First-principles data

[r²SCAN] Ga3AlN4 (Cm): elastic modulus c11 = 367 GPa, elastic modulus c12 = 106 GPa, elastic modulus c13 = 127 GPa, elastic modulus c22 = 375 GPa, elastic modulus c23 = 126 GPa, elastic modulus c33 = 350 GPa
[r²SCAN] Sr₆YGaB₆O₁₈ (R-3, rhombohedral), at 300 K: cubic anharmonicity of the forces at classical thermal amplitudes as a percentage of the harmonic term = 14, percentage share of four-phonon interactions in the scattering of heat-conducting phonons = 9, percentage of lattice thermal conductivity from wave-like tunnelling = 19